Simulation summary

formula & space group & case & theory & remark & result \\
\hline
Pt₇Ag₅ & Pmm2 & Au-for-Pt substitution (site 1 of 5), 1/21 substitution & r2SCAN+SOC & - & density of electronic states g(E) within roughly 0.4 eV on either side of the Fermi level 0.648 states/eV per atom \\
L12 Pt₃Sn & - & Cd-for-Pt substitution, 1/24 substitution & HSE & - & density of electronic states g(E) within roughly 0.4 eV on either side of the Fermi level 0.200 states/eV per atom \\
rock-salt chromium(III) nitride & - & Mg-for-Cr substitution, 1/16 substitution & r²SCAN & not the ground state & density of electronic states g(E) within roughly 0.4 eV on either side of the Fermi level 0.485 states/eV per atom; spin polarisation near the Fermi level 87.72 %; maximum local spin moment 2.856 μB \\
Sc₁₅Mo₃N₁₇F & P1 & - & DFT-LDA & - & density of electronic states g(E) within roughly 0.4 eV on either side of the Fermi level 0.332 states/eV per atom \\
blue gold (AuIn₂) & - & As-for-Au substitution, 1/8 substitution & SOGGA & - & density of electronic states g(E) within roughly 0.4 eV on either side of the Fermi level 0.337 states/eV per atom \\
Al2NP & P-4m2 & neutral Cu interstitial, 32-atom cell & rev-vdW-DF2 & - & density of electronic states g(E) within roughly 0.4 eV on either side of the Fermi level 0.075 states/eV per atom \\
SnGe₆ & R-3m & neutral vacancy on the Ge sublattice (site 3 of 6), 42 atoms/cell & GFN1-xTB (tight binding) & - & density of electronic states g(E) within roughly 0.4 eV on either side of the Fermi level 0.240 states/eV per atom \\
Pt2BiSb & P-6m2 & neutral Bi vacancy, 32-atom cell & r²SCAN & - & density of electronic states g(E) within roughly 0.4 eV on either side of the Fermi level 0.492 states/eV per atom \\
Nb2Pt2S7Br & Cm & far pair & rVV10 & doubtful: the average over energy may be far from the value at the Fermi level itself, and can even change the other way & density of electronic states g(E) within roughly 0.4 eV on either side of the Fermi level 0.414 states/eV per atom \\
HfTa₂Cr₈Al & P3m1 & Nb-for-Ta substitution (next to 12 Cr, 3 Hf and 1 Ta), 1/6 substitution & optPBE-vdW & - & density of electronic states g(E) within roughly 0.4 eV on either side of the Fermi level 0.838 states/eV per atom \\
MgSc₂In & Pmmm & neutral vacancy on the Sc sublattice, 32 atoms/cell & r²SCAN & - & density of electronic states g(E) within roughly 0.4 eV on either side of the Fermi level 0.856 states/eV per atom \\
tin ditelluride & P6₃mc & - & r²SCAN & - & density of electronic states g(E) within roughly 0.4 eV on either side of the Fermi level 0.418 states/eV per atom \\
NbMoCr₄ & F-43m & Re-for-Mo substitution, 1/4 substitution & GAM & - & density of electronic states g(E) within roughly 0.4 eV on either side of the Fermi level 1.359 states/eV per atom \\
V₈Ru & I4/mmm & - & GGA-PBEsol & - & density of electronic states g(E) within roughly 0.4 eV on either side of the Fermi level 1.196 states/eV per atom \\
Ta₈Rh₂GaSn & P422 & - & GGA-PBEsol & - & density of electronic states g(E) within roughly 0.4 eV on either side of the Fermi level 0.859 states/eV per atom; arithmetic mean of the Voigt and Reuss shear moduli 59.72 GPa; VRH Young's modulus 163.7 GPa; maximum zone-centre vibrational frequency of the computational cell 307.5 cm⁻¹; Poisson's ratio (Hill) 0.371; longitudinal sound speed in the polycrystalline material 4.441 km/s \\
ordered Mg₀.₅Hg₀.₅Cu₄P₂ & C2/m & - & GGA-PBEsol & doubtful: the cells may differ in a second way, such as a distortion that only some of them made, so their differences needn't come from the stated change & density of electronic states g(E) within roughly 0.4 eV on either side of the Fermi level 0.249 states/eV per atom \\
Ta5MoN6 & P-6 & neutral Ta vacancy (site 1 of 4), 36-atom cell & HSE & - & density of electronic states g(E) within roughly 0.4 eV on either side of the Fermi level 0.155 states/eV per atom \\
YbHg & Pm-3m & neutral vacancy on the Yb sublattice, 32 atoms/cell & GGA-PBEsol & doubtful: the average over energy may be far from the value at the Fermi level itself, and can even change the other way & density of electronic states g(E) within roughly 0.4 eV on either side of the Fermi level 5.342 states/eV per atom \\
Rb2Cu2HfTe4 & C2/m & As substituting for Te (3-fold site), 12.5% As & HSE & doubtful & density of electronic states g(E) within roughly 0.4 eV on either side of the Fermi level 0.184 states/eV per atom \\
δ-elemental chromium & - & Lu substitutional (14-fold site), with 12.5% lutetium & GGA-PBEsol & - & density of electronic states g(E) within roughly 0.4 eV on either side of the Fermi level 1.128 states/eV per atom \\
NbRhPtPd & I-4m2 & neutral vacancy on the Rh sublattice, 32 atoms/cell & AM05 & - & density of electronic states g(E) within roughly 0.4 eV on either side of the Fermi level 0.700 states/eV per atom \\
IrPtGe₂Si₂ & C2/m & - & mBEEF & - & density of electronic states g(E) within roughly 0.4 eV on either side of the Fermi level 0.225 states/eV per atom \\
W3Mo3Al2 & Pmm2 & - & GGA-PBEsol & - & density of electronic states g(E) within roughly 0.4 eV on either side of the Fermi level 0.413 states/eV per atom \\
L12 AuCu₃ & - & - & PBEsol+D3(BJ) & - & density of electronic states g(E) within roughly 0.4 eV on either side of the Fermi level 0.296 states/eV per atom \\